DFT results

MoF6 adsorbed on a full inhibitor layer of butylphosphonic acid (bound by BuPO3H2 + OH* → PC4H10O3* + H2O; 3.4 per nm²) on a-SiO2 (4.1 OH/nm²) (A = 1.45 nm² per cell) was studied in rev-vdW-DF2//r²SCAN+rVV10 (remark: not checked against measurements; one patch of a glass that a learned potential made; the slab has a lower form), where its energy change on adsorption of the intact molecule (negative if bound) equals -0.51 eV.